Computed values

HSE06 on r2SCAN geometries gives a Ga atom (with a share of the trapped electrons; neighbours O at 1.87, 1.89 and 2.08 Å; nearest metal Ga at 2.52 Å; 1.71 Å from the defect) at an O vacancy (charge 0; the missing O was bonded to 3 Ga; nearest metals Ga at 1.6 Å, Ga at 1.7 Å, Ga at 2.4 Å, Ga at 2.8 Å and Ga at 3.2 Å) in amorphous In-Ga-Zn-O (In:Ga:Zn = 1:4:1) (remark: such values missed their lab check; a learned potential made the glass) a ⁷¹Ga quadrupole coupling constant (C_Q) of 33.2 MHz and an electric field gradient asymmetry parameter of 0.74.